DFT results

Within PBEsol+SOC, Sr2ZnCuO4 in Amm2 is found to have a magnetic moment of 0.12 μ_B/atom.